formula	functional	remark	result
bulk diffusion of Cl in fcc Rh	RPBE	the same calculation in r2SCAN missed its lab check	Q = E_f + Em (E_f = 0 if no defect must form) 2.60 eV
Mo diffusion along the (21-31) twin boundary in hcp Ru	RPBE	the same calculation in r2SCAN missed its lab check	activation energy Q for diffusion parallel to [1̄21̄3̄], incl. any defect formation 2.79 eV; activation energy including any defect formation (in the plane, perpendicular to [-12-1-3]) 3.12 eV; activation energy in the easiest direction minus the bulk value -2.11 eV; effective boundary activation energy with segregation, Qgb + E_seg, minus the bulk activation energy (lowest-Q direction) -2.38 eV
lattice diffusion of P in Mo	RPBE	the same calculation in r2SCAN missed its lab check	Q = E_f + Em (E_f = 0 if no defect must form) 3.62 eV